With LAK on r2SCAN geometries, we obtain for an O atom (bonded to 1 In and 2 Ga; 3.22 Å from the defect) at an O vacancy (charge 0; the missing O was bonded to 2 In and 1 Zn; nearest metals Zn at 1.6 Å, In at 1.9 Å, In at 1.9 Å, Ga at 3.3 Å and Zn at 3.6 Å) in a-InGaZnO₄ cooled at a rate of 3 × 10¹² K/s (remark: such values missed their lab check; a learned potential made the glass) a NQCC C_Q for ¹⁷O of 5.00 MHz.